{"compound": "the reaction Ru(cod)(CO)3(g) + 11 O2(g) → Ru(s) + 8 CO2(g) + 3 CO(g) + 6 H2O(g)", "system": "cod: 1,5-cyclooctadiene", "method": "RPBE//rev-vdW-DF2", "remark": "this method missed its lab check, putting depositions too far uphill", "reaction energy (electronic) [eV]": -43.08, "Gibbs free energy change at 200 °C for gaseous reactants and products each at 1 bar [eV]": -46.44, "Gibbs free energy change at 300 °C for gaseous reactants and products each at 1 bar [eV]": -47.15, "Gibbs free energy change at 400 °C for gaseous reactants and products each at 1 bar [eV]": -47.85}
{"compound": "reaction MoH2(EtCp)2(g) + 28 N2O(g) → Mo(s) + 14 CO2(g) + 10 H2(g) + 28 N2(g)", "method": "RPBE//rev-vdW-DF2", "remark": "this method missed its lab check, putting depositions too far uphill", "reaction energy (electronic) [eV]": -65.03, "Gibbs free energy change at 200 °C for gaseous reactants and products each at 1 bar [eV]": -83.26, "Gibbs free energy change at 300 °C for gaseous reactants and products each at 1 bar [eV]": -86.45, "Gibbs free energy change at 400 °C for gaseous reactants and products each at 1 bar [eV]": -89.72}